{"formula": "monoclinic Ba2 Cu2 Se5 Th1", "sg": "C2/m", "case": "(010)-oriented surface, 8.4 Å thin film", "xc": "MS-B86bl", "valence band maximum below the vacuum level [eV]": 4.06}
{"formula": "Ag2CdSiS3Se", "sg": "Cm", "case": "(010) surface, 7.8 Å film", "xc": "r2SCAN", "valence band maximum below the vacuum level [eV]": 6.22}
{"formula": "KBiS2", "sg": "P-3m1", "case": "(10-10) surface, 10.5 Å film", "xc": "PBEsol", "valence band maximum below the vacuum level [eV]": 4.99}
{"formula": "Y2CF2", "case": "(11-20) film, about 7 Å thick (on the ordered crystal's own axes), with Lu for the outermost Y", "xc": "r2SCAN", "valence band maximum below the vacuum level [eV]": 3.43}
{"formula": "orthorhombic ordered In0.5Al0.5N", "sg": "Pna2_1", "case": "(010)-oriented surface, 16.6 Å thin film", "xc": "MVS", "valence band maximum below the vacuum level [eV]": 5.77}
{"formula": "tetragonal Sb2 Zn1", "sg": "P4_32_12", "case": "(001)-oriented surface, 10.5 Å thin film", "xc": "HSE12s", "valence band maximum below the vacuum level [eV]": 4.77}
{"formula": "trigonal ordered In0.5Ga0.5Se", "sg": "P3m1", "case": "sheet, 3L", "xc": "r²SCAN+D4", "remark": "doubtful", "valence band maximum below the vacuum level [eV]": 5.56}
{"formula": "SnAs", "sg": "R3m", "case": "sheet, 1 layer", "xc": "rVV10", "valence band maximum below the vacuum level [eV]": 5.46}